Calculated properties

- amorphous SiO2 with 4.1 OH/nm², tricarbonyl(1,3-cyclohexadiene)ruthenium adsorbed on a full inhibitor layer of (dimethylamino)trimethylsilane (bound by SiMe3(NMe2) + H* → SiC3H9* + C2H7N; 2.8 per nm²), 1.45 nm² cell: transition-state theory on ωB97M-V//r2SCAN+rVV10 (remark: not checked against measurements; one patch of a glass that a learned potential made; the slab has a lower form; with estimated vibrations) log10 of the rate constant for non-dissociative desorption in s⁻¹ at 150 °C 11.8, log10 of the rate constant for non-dissociative desorption in s⁻¹ at 250 °C 13.0
- amorphous Si3N4 with 4.3 NH2 and 4.3 NH per nm², tricarbonyl(trimethylenemethane)ruthenium adsorbed on a full inhibitor layer of 2,2,6,6-tetramethyl-3,5-heptanedione (enol) (bound by Hthd + NH2* → C11H19O2* + NH3; 1.7 per nm²), 1.16 nm² cell: transition-state theory on optB88-vdW//r2SCAN+rVV10 (remark: not checked against measurements; one patch of a glass that a learned potential made; the slab has a lower form; with estimated vibrations) log10 of the rate constant for non-dissociative desorption in s⁻¹ at 150 °C 10.7, log10 of the rate constant for non-dissociative desorption in s⁻¹ at 250 °C 12.0, log10 of the rate constant for non-dissociative desorption in s⁻¹ at 350 °C 12.9
- bare (100) face of TiN, tetrakis(dimethylamido)hafnium adsorbed on a full inhibitor layer of bis(dimethylamino)dimethylsilane (bound by SiMe2(NMe2)2 → SiC4H12N* + C2H6N*; 1.1 per nm²), 1.78 nm² cell: transition-state theory on rev-vdW-DF2//r2SCAN+rVV10 (remark: not checked against measurements; with estimated vibrations) log10 of the rate constant for non-dissociative desorption in s⁻¹ at 150 °C 12.3
- Ru(0001) (clean surface), tetrakis(tert-butoxo)hafnium adsorbed on a full inhibitor layer of butanethiol (bound by BuSH → C4H9S* + ½ H2; 5.7 per nm²), 1.57 nm² cell: transition-state theory on r2SCAN+rVV10 (remark: not checked against measurements; with estimated vibrations) log10 of the rate constant for non-dissociative desorption in s⁻¹ at 150 °C 12.8